Calculated properties

Ga$_{2}$S$_{2}$Te (I4$_{1}$md, tetragonal), biaxial ε$_{∥}$ = +1.5%, (110) plane by MS0 => strain-induced change in total energy 1.141 meV/atom, average in-plane stress (tensile positive) 0.685 GPa
CsRb2MgBr5 (Immm), -0.75% biaxial strain in the (100) plane by DFT (LDA) => strain-induced change in total energy 0.599 meV/atom, average in-plane stress (tensile positive) -0.379 GPa
HfW2O8 (P-3m1), +1.6% biaxial strain in the (0001) plane by optB88-vdW (remark: doubtful: it relaxed to a cell whose proportions differ from the given one's by over 8%) => strain-induced change in total energy 1.391 meV/atom, average in-plane stress (tensile positive) 0.916 GPa
CsPbTlCl$_{6}$ (P312, trigonal), biaxial ε$_{∥}$ = +1%, (11$\bar{2}$0) plane by DFT-PBEsol => strain-induced change in total energy 0.235 meV/atom, average in-plane stress (tensile positive) 0.103 GPa
orthorhombic SiS$_{2}$, -1% [100] uniaxial strain by PET-OMat-S+D3(BJ) (machine-learned potential) => strain-induced change in total energy 0.203 meV/atom, uniaxial stress (tension positive) -0.229 GPa
wurtzite InAs, biaxial ε$_{∥}$ = -1.5%, (0001) plane by DFT (LDA) => strain-induced change in total energy 5.087 meV/atom, average in-plane stress (tensile positive) -1.995 GPa
orthorhombic LaGaO3 (Pnma), +1.5% biaxial strain in the (001) plane by r²SCAN+D4 => strain-induced change in total energy 4.631 meV/atom, average in-plane stress (tensile positive) 4.097 GPa
Cs$_{2}$YbCl$_{4}$ (I4/mmm, tetragonal), biaxial ε$_{∥}$ = -0.75%, (001) plane by DFT (LDA) => strain-induced change in total energy 0.755 meV/atom, average in-plane stress (tensile positive) -0.503 GPa
Na2LaO6I (R-3), +2% biaxial strain in the (11-20) plane, other dimensions held by MACE-MPA-0 (machine-learned potential) => strain-induced change in total energy 6.064 meV/atom, average in-plane stress (tensile positive) 3.250 GPa
SrCaGe$_{2}$Se$_{4}$ (P2/m, monoclinic), +2.4% (001) biaxial strain, out-of-plane dimension fixed by WC => strain-induced change in total energy 10.66 meV/atom, average in-plane stress (tensile positive) 2.701 GPa
Rb$_{2}$AuCl (Cmcm, orthorhombic), -2.4% [010] uniaxial strain by DFT-PBEsol => strain-induced change in total energy 1.597 meV/atom, uniaxial stress (tension positive) -0.627 GPa
ZrSSe (P2$_{1}$/m, monoclinic), biaxial ε$_{∥}$ = -0.75%, (100) plane by r²SCAN+D3(BJ) => strain-induced change in total energy 1.303 meV/atom, average in-plane stress (tensile positive) -1.159 GPa
PbCd$_{3}$Se$_{3}$Te (Pmm2, orthorhombic), biaxial ε$_{∥}$ = +3%, (010) plane by MACE-MPA-0+D3(BJ) (machine-learned potential) => strain-induced change in total energy 7.307 meV/atom, average in-plane stress (tensile positive) 1.247 GPa
TaNbCo$_{4}$Al$_{6}$ (I4/mmm, tetragonal), biaxial ε$_{∥}$ = +0.5%, (100) plane by PET-OMAD-S (machine-learned potential) => strain-induced change in total energy 0.600 meV/atom, average in-plane stress (tensile positive) 1.463 GPa
PbSi$_{3}$CGe$_{3}$ (Pmm2, orthorhombic), biaxial ε$_{∥}$ = +1.2%, (100) plane by GFN1-xTB (tight binding) => strain-induced change in total energy 2.976 meV/atom, average in-plane stress (tensile positive) 1.796 GPa
Nb3Rh (Pm-3n), +2% biaxial strain in the (111) plane by MACE-MPA-0 (machine-learned potential) => strain-induced change in total energy 11.31 meV/atom, average in-plane stress (tensile positive) 5.128 GPa
Ta$_{2}$O$_{5}$ (Cmmm, orthorhombic), biaxial ε$_{∥}$ = +0.8%, (010) plane by SevenNet-l3i5 (machine-learned potential) => strain-induced change in total energy 2.676 meV/atom, average in-plane stress (tensile positive) 3.740 GPa
Cs2CoS2F (P-3m1), +1.5% uniaxial strain along [0001] by DFT (LDA) => strain-induced change in total energy 1.415 meV/atom, uniaxial stress (tension positive) 1.476 GPa
BaCu$_{2}$O$_{2}$ (I4$_{1}$/amd, tetragonal), strained +4.5% in shear between [001] and [100] by rigid-ion Morse (force field) => strain-induced change in total energy 1.527 meV/atom, shearing stress (τ) 0.680 GPa
3R-MoSe2 (R3m), -3% uniaxial strain along [11-20] by CHGNet 0.3.0+D3(BJ) (machine-learned potential) => strain-induced change in total energy 7.257 meV/atom, uniaxial stress (tension positive) -3.488 GPa
BeZn$_{2}$STe$_{2}$ (P6$_{3}$mc, hexagonal), +3% (11$\bar{2}$0) biaxial strain, out-of-plane dimension fixed by DFT-r2SCAN => strain-induced change in total energy 18.32 meV/atom, average in-plane stress (tensile positive) 3.887 GPa
Ga$_{2}$NP (R3m, rhombohedral), +3% (0001) biaxial strain, out-of-plane dimension fixed by HISS => strain-induced change in total energy 25.26 meV/atom, average in-plane stress (tensile positive) 8.088 GPa
hexagonal diamond Si (P6$_{3}$/mmc, hexagonal), biaxial ε$_{∥}$ = +0.75%, (0001) plane by DFT-r2SCAN => strain-induced change in total energy 1.685 meV/atom, average in-plane stress (tensile positive) 1.770 GPa
ordered In$_{0.5}$Ga$_{0.5}$S (P2$_{1}$/m, monoclinic), biaxial ε$_{∥}$ = +2.4%, (010) plane by DFT-PBEsol => strain-induced change in total energy 3.806 meV/atom, average in-plane stress (tensile positive) 0.891 GPa
C (Fd$\bar{3}$m, cubic), ε = +2.4% along [111], all other strain components zero by DFT-r2SCAN => strain-induced change in total energy 11.57 meV/atom, uniaxial stress (tension positive) 27.18 GPa
ordered Ga$_{0.5}$Al$_{0.5}$N (R3m, rhombohedral), +0.5% [11$\bar{2}$0] uniaxial strain by PET-OMat-S (machine-learned potential) => strain-induced change in total energy 0.287 meV/atom, uniaxial stress (tension positive) 1.557 GPa
ordered Ge$_{0.25}$Si$_{0.75}$ (P$\bar{6}$m2, hexagonal), biaxial ε$_{∥}$ = -2%, (0001) plane by DFT-r2SCAN => strain-induced change in total energy 12.58 meV/atom, average in-plane stress (tensile positive) -4.975 GPa
ScSbSe3 (P21/m), +1% uniaxial strain along [100] by DFT (LDA) => strain-induced change in total energy 0.606 meV/atom, uniaxial stress (tension positive) 0.776 GPa
SnGe$_{2}$C (R3m, rhombohedral), biaxial ε$_{∥}$ = +1%, (0001) plane by PET-OMAD-S (machine-learned potential) => strain-induced change in total energy 2.381 meV/atom, average in-plane stress (tensile positive) 1.977 GPa
ordered AlP$_{0.8}$Sb$_{0.2}$ (I$\bar{4}$, tetragonal), biaxial ε$_{∥}$ = -4.5%, (001) plane by TPSS => strain-induced change in total energy 36.35 meV/atom, average in-plane stress (tensile positive) -6.088 GPa
CsCuSe (Cmcm, orthorhombic), ε = +2.4% along [100], all other strain components zero by MACE-MPA-0+D3(BJ) (machine-learned potential) => strain-induced change in total energy 1.433 meV/atom, uniaxial stress (tension positive) 0.520 GPa
MgCdPt$_{2}$In$_{2}$ (P$\bar{4}$m2, tetragonal), +2% (001) biaxial strain, out-of-plane dimension fixed by HSEsol (remark: doubtful) => strain-induced change in total energy 10.38 meV/atom